{"compound": "(001)-oriented CsRbAg2PdTe3 surface", "space_group": "No. 64", "method": "RPBE", "RPBE E_ads(O2, molecular) [eV]": -0.47}